PBE gives Nb<sub>4</sub>Pd<sub>3</sub>P<sub>8</sub> in P-4m2 (at 12 GPa) an electronic density of states near the Fermi level (within about 0.4 eV) of 0.399 states/eV per atom.